Crystal  Space group  Case  Functional  Remark  Substitution energy [eV]
Ta3RhCo8  P2/m  vanadium-for-Ta substitution (next to 12 Co), site fraction 1/6  PBEsol  -  0.47
Sc2RuZn4  P4/nmm  Cd substituting for Zn, 1 in 16  PBEsol  -  0.49
cubic double perovskite strontium aluminum tantalate  -  Pd-for-Ta substitution, site fraction 1/4  LDA  doubtful: it includes the strain energy of another functional's geometry  10.73
CaFePN  P4/nmm  Cd-for-Ca substitution, site fraction 1/8  PET-OMat-S (machine-learned potential)  -  3.75
Pt2AgSn4  R-3m  Al-for-Sn substitution (4-fold site), site fraction 1/16  SevenNet-l3i5 (machine-learned potential)  -  -0.57
Hf3Te2  I4/mmm  K-for-Hf substitution (13-fold site), site fraction 1/15  MACE-MPA-0 (machine-learned potential)  doubtful: it includes the strain energy of another functional's geometry  2.62
ScCuOS  R-3m  N substituting for O, 1 in 8  HSE06  doubtful: it includes the strain energy of another functional's geometry  4.43
Rh4NiIn5  P4/mmm  Pb-for-In substitution (site 1 of 3), site fraction 1/20  r²SCAN  -  1.51
TaWMoP3  P-6m2  Zr-for-Ta substitution (site 1 of 2), site fraction 1/6  r2SCAN+SOC  -  -0.72
Ti2SiMoC4  P3m1  Ga substituting for Si (site 1 of 2), 1 in 6  r²SCAN  -  0.52
Fe10O11  P-1  Co substituting for Fe (site 3 of 5), 1 in 20  PBEsol  not the ground state  0.62
Zn7Al  Fm-3m  Si-for-Al substitution, site fraction 1/4  PBEsol  doubtful  0.54